crystal; symmetry; method; result
Li4RaN2; I41/amd; r2SCAN; "mean atoms-in-molecules (AIM) charge on Li 0.85 e; mean atoms-in-molecules (AIM) charge on Ra 1.24 e; mean atoms-in-molecules (AIM) charge on N -2.31 e"
Cu₆Ag; Immm; r2SCAN; "mean atoms-in-molecules (AIM) charge on Cu 0.02 e; mean atoms-in-molecules (AIM) charge on Ag -0.12 e"
Rb₂Li₂ThS₄; C2/m; r²SCAN+rVV10; "mean atoms-in-molecules (AIM) charge on Rb 0.81 e; mean atoms-in-molecules (AIM) charge on Li 0.87 e; mean atoms-in-molecules (AIM) charge on Th 2.35 e; mean atoms-in-molecules (AIM) charge on S -1.43 e"
Ti₄GaP; P4/mcc; r2SCAN; "mean atoms-in-molecules (AIM) charge on Ti 0.79 e; mean atoms-in-molecules (AIM) charge on Ga -1.45 e; mean atoms-in-molecules (AIM) charge on P -1.70 e"
SrMgPd₂Ge₂; P-3m1; r2SCAN; "mean atoms-in-molecules (AIM) charge on Sr 1.41 e; mean atoms-in-molecules (AIM) charge on Mg 1.61 e; mean atoms-in-molecules (AIM) charge on Pd -1.03 e; mean atoms-in-molecules (AIM) charge on Ge -0.48 e"
erbium trihydroxide; P6₃/m; r2SCAN; "mean atoms-in-molecules (AIM) charge on Er 2.27 e; mean atoms-in-molecules (AIM) charge on O -1.31 e; mean atoms-in-molecules (AIM) charge on H 0.55 e"
Ag₇Zn₄Al; C2/m; r2SCAN; "mean atoms-in-molecules (AIM) charge on Ag -0.32 e; mean atoms-in-molecules (AIM) charge on Zn 0.26 e; mean atoms-in-molecules (AIM) charge on Al 1.16 e"
trimanganese diphosphide; Pnma; r2SCAN; "mean atoms-in-molecules (AIM) charge on Mn 0.82 e; mean atoms-in-molecules (AIM) charge on P -1.22 e"
Na3Sn2TaSe6; C2/m; r²SCAN+rVV10; "mean atoms-in-molecules (AIM) charge on Na 0.86 e; mean atoms-in-molecules (AIM) charge on Sn 1.01 e; mean atoms-in-molecules (AIM) charge on Ta 1.91 e; mean atoms-in-molecules (AIM) charge on Se -1.08 e"
SrMgGa₂Al; I-4m2; r2SCAN; "mean atoms-in-molecules (AIM) charge on Sr 1.35 e; mean atoms-in-molecules (AIM) charge on Mg 1.47 e; mean atoms-in-molecules (AIM) charge on Ga -1.66 e; mean atoms-in-molecules (AIM) charge on Al 0.51 e"
Y₄SbSe₃; Cmmm; r²SCAN+rVV10; "mean atoms-in-molecules (AIM) charge on Y 1.70 e; mean atoms-in-molecules (AIM) charge on Sb -1.84 e; mean atoms-in-molecules (AIM) charge on Se -1.65 e"
Ag₂HgGeTe₄; I-4; r²SCAN+rVV10; "mean atoms-in-molecules (AIM) charge on Ag 0.14 e; mean atoms-in-molecules (AIM) charge on Hg 0.15 e; mean atoms-in-molecules (AIM) charge on Ge 0.47 e; mean atoms-in-molecules (AIM) charge on Te -0.23 e"
Bi₃InO₇; C222₁; r2SCAN; "mean atoms-in-molecules (AIM) charge on Bi 2.13 e; mean atoms-in-molecules (AIM) charge on In 1.99 e; mean atoms-in-molecules (AIM) charge on O -1.20 e"
Rb₂Li₂CeSe₄; C2/m; r²SCAN+rVV10; "mean atoms-in-molecules (AIM) charge on Rb 0.80 e; mean atoms-in-molecules (AIM) charge on Li 0.87 e; mean atoms-in-molecules (AIM) charge on Ce 1.85 e; mean atoms-in-molecules (AIM) charge on Se -1.30 e"
plutonyl(VI) sulfate; P2₁/c; r²SCAN+U; "mean atoms-in-molecules (AIM) charge on Pu 2.85 e; mean atoms-in-molecules (AIM) charge on S 4.12 e; mean atoms-in-molecules (AIM) charge on O -1.16 e"
YFeIr; Imma; r2SCAN; "mean atoms-in-molecules (AIM) charge on Y 1.61 e; mean atoms-in-molecules (AIM) charge on Fe 0.02 e; mean atoms-in-molecules (AIM) charge on Ir -1.63 e"
Mn₃Nb₆O₁₁; P-3m1; r²SCAN+U; "mean atoms-in-molecules (AIM) charge on Mn 1.51 e; mean atoms-in-molecules (AIM) charge on Nb 1.70 e; mean atoms-in-molecules (AIM) charge on O -1.34 e"
ordered CaPd₂Sb₀.₅As₁.₅; P-4m2; r2SCAN; "mean atoms-in-molecules (AIM) charge on Ca 1.46 e; mean atoms-in-molecules (AIM) charge on Pd -0.49 e; mean atoms-in-molecules (AIM) charge on Sb 0.19 e; mean atoms-in-molecules (AIM) charge on As -0.39 e"
AcAuSbH; P3m1; r2SCAN; "mean atoms-in-molecules (AIM) charge on Ac 1.88 e; mean atoms-in-molecules (AIM) charge on Au -0.81 e; mean atoms-in-molecules (AIM) charge on Sb -0.65 e; mean atoms-in-molecules (AIM) charge on H -0.41 e"
Sc₂ZrNi₄Ge₂Si₂; Immm; r2SCAN; "mean atoms-in-molecules (AIM) charge on Sc 1.57 e; mean atoms-in-molecules (AIM) charge on Zr 1.59 e; mean atoms-in-molecules (AIM) charge on Ni -0.47 e; mean atoms-in-molecules (AIM) charge on Ge -0.46 e; mean atoms-in-molecules (AIM) charge on Si -0.96 e"
cobaltous oxide; R-3m; r²SCAN+U; "mean atoms-in-molecules (AIM) charge on Co 1.36 e; mean atoms-in-molecules (AIM) charge on O -1.36 e"
Na2Pb3Cl8; C2/m; r²SCAN+rVV10; "mean atoms-in-molecules (AIM) charge on Na 0.89 e; mean atoms-in-molecules (AIM) charge on Pb 1.31 e; mean atoms-in-molecules (AIM) charge on Cl -0.71 e"
Co4GaS8; F-43m; r2SCAN; "mean atoms-in-molecules (AIM) charge on Co 0.80 e; mean atoms-in-molecules (AIM) charge on Ga 1.27 e; mean atoms-in-molecules (AIM) charge on S -0.56 e"
BaTi₄N₆; Cmcm; r2SCAN; "mean atoms-in-molecules (AIM) charge on Ba 1.38 e; mean atoms-in-molecules (AIM) charge on Ti 2.04 e; mean atoms-in-molecules (AIM) charge on N -1.59 e"
Sc3RuGe3; C2/m; r2SCAN; "mean atoms-in-molecules (AIM) charge on Sc 1.52 e; mean atoms-in-molecules (AIM) charge on Ru -1.07 e; mean atoms-in-molecules (AIM) charge on Ge -1.17 e"
SrAlH₅; Pbcm; r2SCAN; "mean atoms-in-molecules (AIM) charge on Sr 1.55 e; mean atoms-in-molecules (AIM) charge on Al 2.35 e; mean atoms-in-molecules (AIM) charge on H -0.78 e"
Nd₂V₂O₄(SeO₃)₄·H₂O; C2/c; r2SCAN; "mean atoms-in-molecules (AIM) charge on Nd 2.34 e; mean atoms-in-molecules (AIM) charge on V 2.28 e; mean atoms-in-molecules (AIM) charge on H 0.62 e; mean atoms-in-molecules (AIM) charge on Se 2.12 e; mean atoms-in-molecules (AIM) charge on O -1.12 e"
ZrRh4Zn2Al; P4/mmm; r2SCAN; "mean atoms-in-molecules (AIM) charge on Zr 1.72 e; mean atoms-in-molecules (AIM) charge on Rh -1.09 e; mean atoms-in-molecules (AIM) charge on Zn 0.34 e; mean atoms-in-molecules (AIM) charge on Al 1.95 e"
Mg₂Ni₂Ga; Immm; r2SCAN; "mean atoms-in-molecules (AIM) charge on Mg 1.56 e; mean atoms-in-molecules (AIM) charge on Ni -1.36 e; mean atoms-in-molecules (AIM) charge on Ga -0.40 e"
Sc2Hf5Zr4; C2/m; r2SCAN; "mean atoms-in-molecules (AIM) charge on Sc 1.18 e; mean atoms-in-molecules (AIM) charge on Hf -0.44 e; mean atoms-in-molecules (AIM) charge on Zr -0.04 e"
TiTaPdCu; P4mm; r2SCAN; "mean atoms-in-molecules (AIM) charge on Ti 1.30 e; mean atoms-in-molecules (AIM) charge on Ta 0.16 e; mean atoms-in-molecules (AIM) charge on Pd -1.00 e; mean atoms-in-molecules (AIM) charge on Cu -0.46 e"
Cs5RbBi2; P-6m2; r²SCAN+rVV10; "mean atoms-in-molecules (AIM) charge on Cs 0.62 e; mean atoms-in-molecules (AIM) charge on Rb 0.66 e; mean atoms-in-molecules (AIM) charge on Bi -1.87 e"